DFT results

When tetragonal yttrium oxychloride is calculated with r²SCAN+rVV10, the B_0 is 88 GPa.
We ran r2SCAN on Ti2Nb3Ga3 (space group P63/mcm) and found that its E_f is -0.41 eV atom⁻¹.
When trigonal BiPoF (space group #156) is calculated with HSE06, the theoretical band gap E_g is 0.79 eV.
We ran r2SCAN on Nb4O9I2 (space group Imm2) and found that its ρ is 4.93 g/cm^3, its E_compound − E_competing phases is 20 meV atom⁻¹ and its atomisation energy per atom is 6.09 eV atom⁻¹.
When ZrOSe (space group P-6m2) is calculated with HSE06+D3, the theoretical minimum direct energy gap is 0.66 eV, the ρ is 6.86 g/cm^3 and the E_compound − E_competing phases is 192 meV atom⁻¹.
We ran r²SCAN+rVV10 on monoclinic Na2Pb2S3 (space group #15) and found that its magnetic moment per atom is 0.00 Bohr magnetons per atom.
When monoclinic Ag5(HF2)2F8 (space group #12) is calculated with r2SCAN, the E_f is -1.35 eV atom⁻¹.
We ran PBE on rhombohedral TbPt2Al (space group #166) and found that its E_f is -1.16 eV atom⁻¹.
We ran r²SCAN+rVV10 on tetragonal SrCrO2 (space group #123) and found that its theoretical minimum direct energy gap is 1.09 eV.
Measurements on RbClO4 (Pnma) find a formation enthalpy of -435 kJ/mol (298 K). When tetragonal rubidium perchlorate (RbClO4) (space group #141) is calculated with PBE, the E_f is -0.63 eV atom⁻¹.
When orthorhombic Mg2BeSe3 (space group #36) is calculated with DD-r²SCANH with spin-orbit coupling, the difference between the lowest direct and fundamental band gaps (E_dir − E_g) in DD-r2SCANH is 0.00 eV.
When orthorhombic YPtIn4 (space group #63) is calculated with r2SCAN, the B_0 is 83 GPa.